DFT results

HSE06 + one-dimensional multiphonon theory run on monoclinic zirconium(IV) oxide in P2₁/c, S dopant on an O site (S_O), O site, CN = 3 (Zr), d_avg = 2.09 Å, M = 0 μB (q = 0), 1 μB (q = -1) (remark: from an extrapolated curve; near or past the s-wave limit, so it only shows fast capture; such values missed their lab check badly, and real capture can be far faster) finished: direct multiphonon capture cross-section at 300 K (electron capture at charge 0) = 7.3e-15 cm², direct multiphonon capture cross-section at 150 K (electron capture at charge 0) = 5.4e-15 cm², direct multiphonon capture cross-section at 450 K (electron capture at charge 0) = 9.5e-15 cm², direct multiphonon capture coefficient at 300 K (electron capture at charge 0) = 4.9e-08 cm³/s, activation energy of the capture cross-section near 300 K (electron capture at charge 0) = 0.02 eV
RPBE on r²SCAN+rVV10 geometries run on short-circuited TiN(111)/wz-Al₀.₆₇Sc₀.₃₃N(0001)/TiN(111) heterostructure with each electrode terminated by its Ti plane, 12 cation planes in the film, cation-ordered with zigzag chains of the minority species, lattice mismatch taken up by straining the rock-salt TiN, sharp-interface monodomain model (remark: the same calculation in HSE06 missed its lab check; the electrode is strained by up to 5.6%) finished: electron barrier (interface that the polarization points away from) = 0.60 eV, electron barrier (interface that the polarization points toward) = 1.59 eV, hole barrier (interface that the polarization points away from) = 2.43 eV, hole barrier (interface that the polarization points toward) = 1.44 eV
harmonic transition-state theory on RPBE//rev-vdW-DF2 run on reaction Ru(CH2CHCHCH2)(PhEt)* + O* → Ru(CH2CHCHCH2)* + cyclo[C(CH2CH3)CH(O)CHCHCHCH]* on Ru(10-11), PhEt: ethylbenzene (remark: a lower path, on which other bonds change too, may exist; further bonds break past the saddle) finished: log10 of the forward rate constant in s⁻¹ (200 °C, per site at unit coverages) = -17.2, log10 of the forward rate constant in s⁻¹ (300 °C, per site at unit coverages) = -11.7, log10 of the forward rate constant in s⁻¹ (400 °C, per site at unit coverages) = -7.8, log10 of the backward rate constant in s⁻¹ (300 °C, per site at unit coverages) = -3.5
scalar-relativistic Hartree-Fock run on Cr + Te system (two neutral atoms in free space), pair energy minus the sum of the isolated-atom energies, lowest state found (remark: not checked against measurements) finished: interaction energy (0.3 Å apart) = 7975.5 eV, interaction energy (0.35 Å apart) = 5390.4 eV, interaction energy (0.4 Å apart) = 3789.3 eV, interaction energy (0.45 Å apart) = 2749.8 eV, interaction energy (0.5 Å apart) = 2018.4 eV, interaction energy (0.6 Å apart) = 1096.4 eV
r²SCAN run on amorphous 3:1:1 indium-gallium-zinc oxide, O atom (bonded to 2 In and 2 Zn; 3.61 Å from the defect) at an O vacancy holding two H (charge +2; as one H on metal and a hydroxyl; the missing O was bonded to 1 In and 3 Zn; nearest metals In at 2.0 Å, Zn at 2.1 Å, Zn at 2.3 Å, Zn at 2.8 Å and Zn at 3.1 Å) (remark: not checked against measurements; a learned potential made the glass; without the cell's charged background, about 0.2 eV higher per unit of positive charge; with the core hole its sign may differ) finished: initial-state O 1s binding-energy shift (relative to its element's mean in the defect-free film) = 0.22 eV, initial-state O 1s binding-energy shift (relative to the same atom without the defect) = 0.20 eV
LAK on r²SCAN geometries run on a-InGaZnO₄ obtained at a quenching rate of 3 K ps⁻¹, Ga atom (neighbours O at 1.83, 1.84 and 1.88 Å; nearest metal Zn at 2.97 Å; 1.6 Å from the defect) with the most spin in its sphere at an O vacancy (charge +1; the missing O was bonded to 2 Ga and 1 Zn; nearest metals Ga at 1.6 Å, Zn at 1.7 Å, Ga at 2.1 Å, Zn at 3.6 Å and Zn at 3.6 Å) (remark: a learned potential made the glass; this form is never the stable one in HSE06) finished: net s spin on the atom (in its PAW sphere) = 0.077 electrons, net p spin on the atom (in its PAW sphere) = 0.100 electrons, net d spin on the atom (in its PAW sphere) = 0.008 electrons
RPBE on rescaled r²SCAN geometries run on cubic elemental tantalum in Im3̄m, freestanding 0.75-nm-diameter nanowire oriented along the [111] direction, 7 atoms per unit cell (remark: functionals differ widely on its moments) finished: density of states at the Fermi level = 1.69 states/(eV atom)
r²SCAN+rVV10 run on polar Pca2₁ HfO₂ containing Er on 12.5% of cation sites together with compensating O-site vacancies on 3.12% of O sites, at zero stress, one Hf₂₈Er₄O₆₂ SQS realization, spatially uniform switching, roles of polar and spacer layers exchanged (remark: not checked against measurements) finished: switching barrier = 50.3 meV per formula unit, energy of the reversed state relative to the start, with the dopants left in place = 39.9 meV per formula unit, spontaneous polarization (half the charge switched along c) = 43.8 μC/cm²